Simulation summary

formula & space group & system & method & remark & result \\
\hline
tetragonal TaRu$_5$Si$_4$ & P4/mmm, no. 123 & under biaxial strain of +0.75% in the (110) plane & HSE06 hybrid DFT & doubtful & E$_{strained}$ − E$_{unstrained}$ 1.325 meV atom⁻¹ \\
LiZnAsO4 & I-4 & - & HSE06 hybrid DFT & - & enthalpy of formation -1.67 eV per atom \\
trigonal Cd$_2$HgSeTe$_2$ & P3m1, no. 156 & - & HSE12 & - & computed band gap E$_g$ 0.95 eV \\
tetragonal ordered Ta$_{0.5}$Nb$_{1.5}$WZn & I4mm, no. 107 & - & HSE06 hybrid DFT & - & speed of sound (longitudinal, polycrystalline) 5.094 km/s; aggregate shear-wave velocity V$_S$ 2.752 km/s; θ$_D$ from elastic constants 359.5 K \\
cubic TiAuIn & F-43m, no. 216 & - & HSE06 hybrid DFT & - & computed smallest valence-to-conduction band gap at the same k-point 1.162 eV \\
rhombohedral ordered MgIn$_{0.5}$Al$_{1.5}$O$_4$ & R-3m, no. 166 & - & GW (G₀W₀@HSE06) & - & computed smallest valence-to-conduction band gap at the same k-point 6.516 eV \\
tetragonal Na$_2$HgTe$_2$ & I4/mmm, no. 139 & - & r2SCAN meta-GGA & - & average volume per atom 36.7 Å^3/atom \\
tetragonal Fe$_4$Pd$_5$ & I4/mmm, no. 139 & - & DFT (PBEsol) & - & lowest zone-centre optic mode frequency (negative when imaginary) 66.04 cm⁻¹ \\
rhombohedral Cu$_2$Ge$_3$S$_2$Se$_3$ & R3m, no. 160 & under an applied pressure of 0.5 GPa & PET-OMat-S (machine-learned potential) & - & lowest zone-centre optic mode frequency (negative when imaginary) -69.91 cm⁻¹ \\
tetragonal ordered Hf$_{0.5}$Zr$_{0.5}$TiAs & I4mm, no. 107 & - & DFT-LDA & - & enthalpy of formation -1.05 eV per atom \\
orthorhombic ordered Sc$_{0.25}$Ga$_{0.5}$Al$_{0.25}$N & Pmm2, no. 25 & - & r2SCAN meta-GGA & - & lowest zone-centre optic mode frequency (negative when imaginary) 143.6 cm⁻¹; relative permittivity ε$_r$ (electronic contribution, averaged over directions) 5.513; directionally averaged long-wavelength refractive index 2.348 \\
orthorhombic RuB & Immm, no. 71 & - & PET-OMAD-S (machine-learned potential) & without LO-TO splitting & highest optical phonon frequency at Γ 802 cm⁻¹ \\
NaAl2BiO6 & R3 & on the lattice of NaTi2BiO6 & r2SCAN meta-GGA & doubtful & static dielectric constant 17.1 \\
tetragonal ordered KNaSe$_{0.5}$Te$_{0.5}$ & P4mm, no. 99 & - & DSH & - & computed smallest valence-to-conduction band gap at the same k-point 3.585 eV \\
triclinic ZnGaAlS$_3$O & P1, no. 1 & - & MS-PBEl & - & effective mass of electrons 0.29 mₑ \\
monoclinic AgHg$_2$AlSe$_2$S$_2$ & Cm, no. 8 & - & MS0 & - & average volume per atom 25.4 Å^3/atom \\
cubic ScZr$_3$C & Pm-3m, no. 221 & - & DFT (PBEsol) & without LO-TO splitting & highest optical phonon frequency at Γ 524 cm⁻¹ \\
monoclinic ZnInAl$_3$ & Cm, no. 8 & - & DFT (PBEsol) & without LO-TO splitting & highest optical phonon frequency at Γ 343 cm⁻¹ \\
monoclinic MnHgCl$_2$ & C2/m, no. 12 & - & HSE06 hybrid DFT & doubtful: it relaxed to a cell whose proportions differ from the given one's by over 8% & compression modulus 6 GPa \\
orthorhombic AgGeNO & Pmc2$_1$, no. 26 & - & DFT (PBEsol) & - & effective mass of electrons 0.42 mₑ \\
tetragonal Pb$_4$GeTe$_5$ & I4/mmm, no. 139 & - & HSE06 hybrid DFT & - & average volume per atom 33.1 Å^3/atom \\
tetragonal ordered Ge$_{0.5}$Si$_{0.5}$O$_2$ & I4$_1$md, no. 109 & +1% uniaxial deformation along [110] & DFT (PBEsol) & - & computed band gap E$_g$ 2.99 eV \\
orthorhombic ZrGaAl & Pmma, no. 51 & - & HSE06 hybrid DFT & without LO-TO splitting & highest optical phonon frequency at Γ 460 cm⁻¹ \\
2H-NbS2 & P63/mmc & - & DFT-LDA & - & density of states within about 0.2 eV of the Fermi energy 0.856 states/eV per atom \\